First-principles data

With MACE-MPA-0 (machine-learned potential), we obtain for PtCo (C2/m) a Voigt–Reuss–Hill shear modulus of 85.55 GPa, a Young's modulus (Voigt–Reuss–Hill average) of 229.0 GPa, a Hill-averaged Poisson ratio of 0.338, a polycrystalline longitudinal sound velocity of 4.731 km/s, an isotropic aggregate VS of 2.338 km/s and a Debye temperature (elastic) of 328.4 K. Experimentally, PtCo (phase not stated) has a Young's modulus of 196.13 GPa (tempered after quenching, partly ordered). With PET-OMat-S (machine-learned potential), we obtain for β-HgS (F-43m) a Voigt–Reuss–Hill shear modulus of 17.30 GPa, a Young's modulus (Voigt–Reuss–Hill average) of 46.21 GPa, a single-crystal elastic constant C11 of 59.51 GPa, a single-crystal elastic constant C12 of 40.67 GPa, a single-crystal elastic constant C44 of 25.96 GPa and a Hill-averaged Poisson ratio of 0.336. As measured, it has a C11 of 81.3 GPa (cubic), a C12 of 62.2 GPa (cubic) and a C44 of 26.4 GPa (cubic). Calculations on Y2NiO4 (I4/mmm) with MACE-MPA-0 (machine-learned potential) yield a Voigt–Reuss–Hill shear modulus of 54.45 GPa, a Young's modulus (Voigt–Reuss–Hill average) of 144.2 GPa, a single-crystal elastic constant C11 of 242.7 GPa, a single-crystal elastic constant C12 of 144.4 GPa, a single-crystal elastic constant C13 of 57.42 GPa and a single-crystal elastic constant C33 of 241.1 GPa. With PET-OMat-S (machine-learned potential), we obtain for Ta2CrN3 (P-6) a Voigt–Reuss–Hill shear modulus of 116.9 GPa, a Young's modulus (Voigt–Reuss–Hill average) of 307.2 GPa, a single-crystal elastic constant C11 of 391.6 GPa, a single-crystal elastic constant C12 of 217.6 GPa, a single-crystal elastic constant C13 of 172.3 GPa and a single-crystal elastic constant C33 of 591.4 GPa. Calculations on GdYPt2Sn2 (R3m) with PET-OMat-S (machine-learned potential) yield a Voigt–Reuss–Hill shear modulus of 17.67 GPa, a Young's modulus (Voigt–Reuss–Hill average) of 49.65 GPa, a single-crystal elastic constant C11 of 110.4 GPa, a single-crystal elastic constant C12 of 74.73 GPa, a single-crystal elastic constant C13 of 77.87 GPa and a single-crystal elastic constant C33 of 104.5 GPa. With PET-OMat-S (machine-learned potential), we obtain for Ti2AgCu3Al2 (Pm) a Voigt–Reuss–Hill shear modulus of 40.68 GPa, a Young's modulus (Voigt–Reuss–Hill average) of 109.4 GPa, a Hill-averaged Poisson ratio of 0.345, a polycrystalline longitudinal sound velocity of 5.216 km/s, an isotropic aggregate VS of 2.536 km/s and a Debye temperature (elastic) of 346.2 K. With PET-OMat-S (machine-learned potential), we obtain for Al5Ga2N7 (R3m) a Voigt–Reuss–Hill shear modulus of 118.4 GPa, a Young's modulus (Voigt–Reuss–Hill average) of 292.6 GPa, a single-crystal elastic constant C11 of 374.5 GPa, a single-crystal elastic constant C12 of 104.8 GPa, a single-crystal elastic constant C13 of 72.77 GPa and a single-crystal elastic constant C33 of 408.1 GPa. Calculations on SiGe (P21) with PET-OMat-S (machine-learned potential) yield a Voigt–Reuss–Hill shear modulus of 47.55 GPa, a Young's modulus (Voigt–Reuss–Hill average) of 112.5 GPa, a Hill-averaged Poisson ratio of 0.183, an empirical-model Hv of 7.181 GPa, a polycrystalline longitudinal sound velocity of 5.391 km/s and an isotropic aggregate VS of 3.357 km/s. With LDA, we obtain for Bi2O2Se (I4/mmm) a Voigt–Reuss–Hill shear modulus of 38.48 GPa, a Young's modulus (Voigt–Reuss–Hill average) of 101.6 GPa, a single-crystal elastic constant C11 of 174.0 GPa, a single-crystal elastic constant C12 of 84.61 GPa and a single-crystal elastic constant C13 of 52.57 GPa. In the lab, it shows a Young's modulus of 59.9 GPa. Calculations on SrAlSiH (P3m1) with r2SCAN yield a Voigt–Reuss–Hill shear modulus of 44.62 GPa, a Young's modulus (Voigt–Reuss–Hill average) of 105.8 GPa, a single-crystal elastic constant C11 of 151.1 GPa, a single-crystal elastic constant C12 of 39.63 GPa and a single-crystal elastic constant C13 of 22.44 GPa. With PET-MAD-S 1.6 (machine-learned potential), we obtain for gallium bismuthide (F-43m) (on the lattice of GaSb) a Voigt–Reuss–Hill shear modulus of 24.42 GPa, a Young's modulus (Voigt–Reuss–Hill average) of 65.23 GPa, a single-crystal elastic constant C11 of 85.89 GPa, a single-crystal elastic constant C12 of 56.13 GPa, a single-crystal elastic constant C44 of 34.05 GPa and a Hill-averaged Poisson ratio of 0.335. With PET-OMAD-S (machine-learned potential), we obtain for HfNb3Si4 (Pmm2) a Voigt–Reuss–Hill shear modulus of 64.05 GPa and a Young's modulus (Voigt–Reuss–Hill average) of 169.0 GPa.